Computed values

- 4H-SiC (P6₃mc), germanium-on-carbon substitution, 4H polytype, hexagonal carbon site, q = +2, 2 unpaired spins, without phonon-carrier scattering, orientation-averaged: r2SCAN + T-matrix and Boltzmann transport (remark: this method missed its lab check on dopants that give free carriers; the defect's scattering is probably a little low; leaves out scattering by the defect's spin or reorientation; rough, as its electronic state depends on the k-points; the force constants are rough; sensitive to a small gap between the defect's levels) concentration of defects at which the phonon thermal conductivity at 300 K falls by 10% 1.1e+18 cm⁻³, concentration of defects at which the phonon thermal conductivity at 300 K falls by 50% 2.7e+19 cm⁻³